Computed values

According to rev-vdW-DF2, monoclinic ordered Mg₀.₅Zn₀.₅GeAs₂ (Pc) (remark: doubtful: it includes the strain energy of another functional's geometry) has a heat of formation of -0.17 eV per atom.
At the WC level, rhombohedral Sr₂AgO₂I (R3̄m) (remark: doubtful: it includes the strain energy of another functional's geometry) shows a heat of formation of -2.06 eV per atom.
According to DFT (LDA), tetragonal MgIn₂ZrN₄ (I4̄2m) has a heat of formation of -0.83 eV per atom.
At the DFT-PBEsol level, tetragonal Mg₂KGaS₄ (I4̄2m) shows a heat of formation of -1.18 eV per atom.
According to SCAN, orthorhombic ordered Mg₀.₅Cd₀.₅O (Pmmn) has a heat of formation of -2.09 eV per atom.
According to PET-OMat-S (machine-learned potential), TiNi6Cd (P4/mmm) has a heat of formation of -0.18 eV per atom.
At the DFT-r2SCAN level, Rb2PbI4 (C2/m) shows a heat of formation of -1.45 eV per atom.
At the DFT (LDA) level, Cd2AgAlTe4 (I-42m) shows a heat of formation of -0.31 eV per atom.
According to PET-MAD-S 1.6 (machine-learned potential), rhombohedral CsAuCl₆ (R3̄) has a heat of formation of -0.78 eV per atom.
At the DFT-r2SCAN level, tetragonal KNaTiWN₄ (I4̄) shows a heat of formation of -0.95 eV per atom.
At the DFT-r2SCAN level, Cu4AgAl5 (P4/mmm) shows a heat of formation of -0.13 eV per atom.
According to optB88-vdW, tetragonal Hf₃Ru₂Cu (P4/mmm) (remark: doubtful: it includes the strain energy of another functional's geometry) has a heat of formation of -0.58 eV per atom.
At the r²SCAN+rVV10 level, Mg4IrAuIn2 (P-6m2) shows a heat of formation of -0.36 eV per atom.
According to AM05, NbMo (Imma) has a heat of formation of -0.12 eV per atom.
According to PBEsol+D3(BJ), In2AlP3 (P3m1) has a heat of formation of -0.24 eV per atom.
According to DFT-PBEsol, orthorhombic NbWB₂ (Pmc2₁) has a heat of formation of -0.65 eV per atom.
According to r²SCAN+SOC, monoclinic YSc₃Hf₄Ag₄ (Cm) (remark: doubtful: it includes the strain energy of another functional's geometry) has a heat of formation of -0.12 eV per atom.
At the DFT (LDA) level, tetragonal TiIrRhIn (I4̄m2) shows a heat of formation of -0.66 eV per atom.
At the MACE-MPA-0 (machine-learned potential) level, TiRu5 (Cmmm) shows a heat of formation of -0.09 eV per atom.
At the DFT-HSE06 level, monoclinic LuScNb₂O₈ (Cm) shows a heat of formation of -3.21 eV per atom.
At the DFT-r2SCAN level, trigonal AgInRuH₆ (P312) shows a heat of formation of 0.08 eV per atom.
According to DFT (LDA), Pd2RhIn3 (P-3m1) has a heat of formation of -0.48 eV per atom.
According to DFT-PBEsol, rhombohedral ordered Sr₀.₅Ca₀.₅Cl (R3̄m) has a heat of formation of -1.73 eV per atom.
At the DFT-PBEsol level, monoclinic Ti₄GaSn (C2/m) shows a heat of formation of -0.38 eV per atom.